Computed values

Calculations on CuCeSb (space group P6₃/mmc) with r²SCAN yield a magnetic moment per atom of 0.34 Bohr magnetons per atom.

Calculations on a neutral O vacancy in SrBe4SnO7 (space group F-43m) with r2SCAN+rVV10 yield a vacancy-induced change in total magnetic moment of 0.00 μB.

With r²SCAN, we obtain for Hf7ZrO16 (space group P1) a flatness of the Wulff construction of 1.11, a dominant facet family's share of the equilibrium crystal shape (ECS) area of 23 % and a sphericity Ψ of the equilibrium particle shape of 0.87.

With r²SCAN, we obtain for Mn₅GeB₂ (space group I4/mcm) an E_f of -0.26 eV per atom.